[PW91] antifluorite dimagnesium plumbide, +1.5% uniaxial strain along [001]: lowest zone-centre optic mode frequency (negative when imaginary) = 154.9 cm-1
[PET-OMat-S (machine-learned potential)] Co3Ni (space group Pm-3m): atomic volume = 10.8 Å^3/atom